Computed values

| Crystal | Symmetry | Theory | Remark | Energy of mixing ΔE_mix (reference states: ScFe and ScRu, both in space group Pm-3m) [meV/atom] |
|---|---|---|---|---|
| Sc2FeRu | P4/mmm | vdW-DF2 | doubtful: it includes the strain energy of another functional's geometry | -5.229 |